CoRuBr6 (space group C2/m) | rev-vdW-DF2 | electronic DOS in a window of about ±0.2 eV centered on the Fermi energy 0.763 states/eV per atom | spin polarization P close to the Fermi level -76.55 % | maximum atom-resolved spin moment 1.179 Bohr magnetons
FeCoNi3 (space group Cmcm) | PBEsol | electronic DOS in a window of about ±0.2 eV centered on the Fermi energy 0.913 states/eV per atom | spin polarization P close to the Fermi level -69.06 % | maximum atom-resolved spin moment 2.731 Bohr magnetons